| crystal | system | theory | remark | result |
|---|---|---|---|---|
| Ti_Al in a-Al₂O₃ between ruthenium electrodes with (0001) surfaces | mixed O/Ru site (3 O, 2 Ru), 2.3 Å from the electrode's outermost plane at interface 1, 10.5×10¹³ cm⁻² | GGA-PBEsol | one site in one model; not checked against measurements | formation energy at the electrode's Fermi level (against hcp Ti and fcc Al) 0.11 eV |
| Al_Ta in the TiN(001)/a-Ta₂O₅/TiN(001) stack with 5.2 excess O per nm² | mixed N/O site (1 N, 6 O), 2.8 Å from the electrode's outermost plane at interface 1, 8.6×10¹³ cm⁻² | GGA-PBEsol | one site in one model; includes a wider rearrangement of the stack; not checked against measurements | formation energy at the electrode's Fermi level (against fcc Al and bcc Ta) 1.16 eV |